1. BaSnS3 (Pnma): mBEEF median energy of the optical transitions 6.037 eV
2. NbTaSc2O8 (P2, #3): DD-RSH-CAM median energy of the optical transitions 10.14 eV
3. La2SSe2 (Cmcm, #63): GGA-PBEsol median energy of the optical transitions 4.592 eV
4. CaH4O2Br2 (C2/m, #12): MN15-L median energy of the optical transitions 9.411 eV
5. AgSrBaSb (F-43m, #216): GGA-PBEsol median energy of the optical transitions 0.657 eV
6. Y4N2STe2 (C2/m): DD-r2SCANH median energy of the optical transitions 5.969 eV
7. LaTaN2O (Fmmm): RS-DDH median energy of the optical transitions 4.950 eV
8. AlCu2BS4 (C2, #5): B3PW91 median energy of the optical transitions 8.028 eV
9. Mg3SnSTeSe2 (Cm): optB86b-vdW median energy of the optical transitions 3.795 eV
10. Zn6Te5Se (I222, #23): HSE median energy of the optical transitions 4.397 eV
11. BaSbO3 (C2/m): r²SCAN median energy of the optical transitions 5.927 eV
12. Zn3Mg3B2N6 (I4mm, #107): r2SCAN+rVV10 median energy of the optical transitions 6.519 eV
13. Ge2Mg2S3Te (Cm, #8): GGA-PBEsol median energy of the optical transitions 2.945 eV
14. KHS (Pmc21): HSE median energy of the optical transitions 9.233 eV
15. Au4CsRbAsP (F222, #22): r²SCAN median energy of the optical transitions 2.756 eV, energy of mixing from RbCsAu4P2 and RbCsAu4As2 in the I-4m2 structure 0.372 meV/atom
16. Sn2Al2AgLiSe8 (Imm2, #44): Hartree-Fock median energy of the optical transitions 11.57 eV
17. Mg8N4HF3 (R-3m, #166): LC-ωPBE median energy of the optical transitions 14.81 eV
18. ZnCd4S5 (I-4): mBJ median energy of the optical transitions 7.282 eV
19. Lu2W3O12 (C2/c): r²SCAN median energy of the optical transitions 8.368 eV
20. BaMoO4 (C2/c): GGA-PBEsol median energy of the optical transitions 7.677 eV
21. AlB4P3Sb2 (R3m, #160): rev-vdW-DF2 median energy of the optical transitions 4.798 eV
22. MgSbSe3 (R-3, #148): r2SCAN+D3(BJ) median energy of the optical transitions 4.254 eV
23. TiLi2K2S4 (P1, #1): HSE median energy of the optical transitions 6.707 eV
24. LuYSrF8 (C2, #5): r²SCAN median energy of the optical transitions 13.23 eV, energy of mixing from SrY2F8 and SrLu2F8 in the C2/m structure 0.453 meV/atom
25. Ag2CaGeS4 (I222, #23): evGW0@r2SCAN median energy of the optical transitions 6.592 eV
26. SnZn2S4 (P-42m, #111): HSE06+BSE median energy of the optical transitions 5.908 eV
27. Cd4S3Te (Cm, #8): PBE0 median energy of the optical transitions 6.748 eV
28. La3AgO6 (P2/m): r²SCAN median energy of the optical transitions 6.894 eV
29. Sr2TeSe5 (Cmm2): HSE median energy of the optical transitions 4.701 eV, energy of mixing from SrTe3 and SrSe3 in the P-421m structure -24.63 meV/atom
30. GaAgMg2S4 (Fmm2, #42): mTASK median energy of the optical transitions 8.870 eV
31. M'-YTaO4 (P2/c): mBJ median energy of the optical transitions 9.998 eV
32. Al2MgGeN4 (Amm2, #38): r²SCAN median energy of the optical transitions 8.502 eV